## pristine am-InGaZnO$_{4}$ surface, C atom (in CH3; bonded to 3 H, and to In of the surface) of reacted ZnMe2 (split into CH3Zn (on O) and CH3 (on In)), coverage 0.86 × 10¹⁴ cm⁻²
r2SCAN ΔSCF on r2SCAN+rVV10 geometries results
remark: its lab check passed, but had no case like this; one small patch, and a learned potential made the glass; other products may be lower
binding energy E$_{b}$ of the carbon 1s level with respect to the vacuum level of the surface without adsorbates (calibrated to one measured line): 289.62 eV

## silylated alpha-cristobalite SiO$_{2}$ (101) surface, 2.4 O-SiMe3 and 2.4 OH per square nanometer, etch step (*O)Si(CH3)3 + FNO(g) → (*O)SiF(CH3)2 + CH3(NO)(g) (FNO replacing CH3), 1.63 nm^2 surface supercell
ωB97M-V//r2SCAN+rVV10 results
remark: not checked against measurements; a structure isn't fully relaxed
energy of the adsorbed products relative to the separated reactants, before desorption: -2.49 eV

## aluminum nitride, iridium-on-aluminum substitution (Ir$_{Al}$)
DFT-r2SCAN results
closest iridium–nitrogen distance, charge state -1: 2.11 angstrom
off-center displacement of Ir (charge state -1): 0.17 angstrom
closest iridium–nitrogen distance, charge state -2: 2.04 angstrom
off-center displacement of Ir (charge state -2): 0.50 angstrom
closest iridium–nitrogen distance, charge state -3: 2.09 angstrom
off-center displacement of Ir (charge state -3): 0.56 angstrom

## Sc/Cl co-substituted polar orthorhombic ZrO$_{2}$, Sc at 3.12% of the cation sublattice and Cl at 1.56% of the anion sublattice, no applied stress, random alloy modelled by one Zr$_{31}$ScO$_{63}$Cl SQS, single-domain, axis convention: 1 the longest axis, 3 parallel to P on the fluorite-referenced branch
DFT-HSE06 results
remark: not checked against measurements
e33: -1.58 C/m2
e31: -2.28 C/m2
e32: -1.93 C/m2
e15: -0.40 C/m2
e24: 0.61 C/m2

## the reaction Pt(MeCp)(CH3)3* → Pt(MeCp)(CH3)2* + CH3* on Si-terminated PtSi(011) (axes b < a < c)
r2SCAN+rVV10//rev-vdW-DF2 results
remark: this method puts whole depositions too far uphill
reaction energy for separately adsorbed reactants and products: -3.25 eV

## Ge (space group Fd-3m), Ga on Ge's site at the perfect screw dislocation, Burgers vector 1/2⟨110⟩, line along ⟨110⟩, core structure: glide set, reconstructed with a double period, one defect per 16.1 Å of line
DFT-r2SCAN results
distance between gallium and its closest atom in the bulk, charge -1: 2.43 angstrom
Löwdin charge of Ga in the bulk, charge state -1: -0.12 e

## dimer-reconstructed Si$_{0.5}$Ge$_{0.5}$(100) bearing OH on Si and H on Ge in all dimers, in an alternating left-right pattern along the row, surface Ge atom (bonded to H and 2 Ge, and to C of the adsorbate; 1.4 Å below the adsorbate-free surface's top heavy atom) beside reacted CO2 (inserted into a surface Ge-Si bond), coverage 0.82 × 10¹⁴ cm⁻²
r2SCAN on r2SCAN+rVV10 geometries results
remark: one random arrangement of the alloy; other products may be lower
initial-state Bader charge of Ge (no core hole): 0.63 e
Bader charge of Ge with the core hole (hole charge included): 0.42 e

## one N atom replacing one O atom in amorphous In-Ga-Zn oxide (In:Ga:Zn atomic ratio 1:2:1), at an O site with original Ga–O bond lengths of 1.82, 1.85 and 2.09 Å
HSE06 (relaxed in HSE06) results
remark: a learned potential made the glass; not checked against measurements, and a related check on crystals missed; the RPA puts such levels lower in energy; one site in one model; includes a lasting rearrangement of the glass
E$_{CBM}$ - E(+/-): 0.58 eV